First-principles data

[r²SCAN+U] tetragonal CrO₂ in I4/m, #87: net spin moment = 0.7 μB per atom [expt.: CrO2 (P42/mnm): saturation moment per atom = 0.677 μB (extrapolated to 0 K)]
[r2SCAN] SrTiO3 in I4cm: net spin moment = 0.0 μB per atom
[r²SCAN+rVV10] orthorhombic MgMn₂Ni₆ in Fmmm, #69: net spin moment = 1.2 μB per atom
[r2SCAN] B2 CoGa: net spin moment = 0.0 μB per atom